Compound  Symmetry  Case  Functional  Result
MoRu  R-3m  on the lattice of TaRu  PBEsol  mean NN distance 2.722 Å; mean Mo-site bond distance (CN = 12) 2.818 Å
In2Ga2SSe3  P3m1  +1.5% uniaxial strain along [1-100], other dimensions held  PBE+D3(BJ)  mean NN distance 2.547 Å; shortest bond length from In to its first coordination sphere 2.624 Å; largest In–ligand distance in the first coordination shell 2.629 Å
Ga3Al3N4As2  Pmm2  +2% uniaxial strain along [010], other dimensions held  r2SCAN  mean NN distance 2.042 Å; shortest bond length from As to its first coordination sphere 2.355 Å; largest As–ligand distance in the first coordination shell 2.375 Å
BaCu2SnSe4  Ama2  -2.4% biaxial strain in the (100) plane, other dimensions held  PBE  mean NN distance 2.562 Å; shortest bond length from Se to its first coordination sphere 2.422 Å; largest Se–ligand distance in the first coordination shell 2.605 Å
Ir3Ni5Ge2Si6  Pm  +2% biaxial strain in the (001) plane, other dimensions held  PBE  mean NN distance 2.369 Å; shortest bond length from Ni to its first coordination sphere 2.307 Å; largest Ni–ligand distance in the first coordination shell 3.025 Å
AuCuSn8  C222  -3.6% biaxial strain in the (100) plane, other dimensions held  PBE  mean NN distance 2.767 Å; shortest bond length from Cu to its first coordination sphere 2.725 Å; largest Cu–ligand distance in the first coordination shell 2.804 Å
VAsO5  P-1  +3% biaxial strain in the (001) plane, other dimensions held  PBE+D3(BJ)  mean NN distance 1.681 Å; shortest bond length from V to its first coordination sphere 1.562 Å; largest V–ligand distance in the first coordination shell 1.562 Å
InBSb2  P-4m2  +2% biaxial strain in the (001) plane, other dimensions held  PBE  mean NN distance 2.533 Å; shortest bond length from Sb to its first coordination sphere 2.437 Å; largest Sb–ligand distance in the first coordination shell 2.437 Å
Ti3HfCP3  R3m  -4.5% uniaxial strain along [0001], other dimensions held  PBE  mean NN distance 2.374 Å; shortest bond length from P to its first coordination sphere 2.414 Å; largest P–ligand distance in the first coordination shell 2.539 Å
TbNiSb  F-43m  on the lattice of ScNiSb  PBE  mean NN distance 2.650 Å; mean Tb-site bond distance (CN = 4) 2.650 Å
TiN  -  +3% shear strain between [001] and [110]  PBE  mean NN distance 2.124 Å; shortest bond length from Ti to its first coordination sphere 2.124 Å; largest Ti–ligand distance in the first coordination shell 2.124 Å
KH2PO3Te  Cm  +2.4% uniaxial strain along [010], other dimensions held  r2SCAN  mean NN distance 1.551 Å; shortest bond length from H to its first coordination sphere 1.013 Å; largest H–ligand distance in the first coordination shell 1.013 Å
GaBi  F-43m  on the lattice of GaSb  PBEsol  mean NN distance 2.646 Å; mean Bi-site bond distance (CN = 4) 2.646 Å
Ti2HfCN2  Imm2  +1% uniaxial strain along [100], other dimensions held  PBEsol  mean NN distance 2.143 Å; shortest bond length from Ti to its first coordination sphere 2.123 Å; largest Ti–ligand distance in the first coordination shell 2.223 Å
Ba2Cu2PSb  P-6m2  +2% biaxial strain in the (0001) plane, other dimensions held  PBEsol  mean NN distance 2.833 Å; shortest bond length from Ba to its first coordination sphere 3.379 Å; largest Ba–ligand distance in the first coordination shell 3.571 Å
FeNiTe2  P-3m1  -3.6% biaxial strain in the (11-20) plane, other dimensions held  PBEsol  mean NN distance 2.501 Å; shortest bond length from Te to its first coordination sphere 2.497 Å; largest Te–ligand distance in the first coordination shell 2.578 Å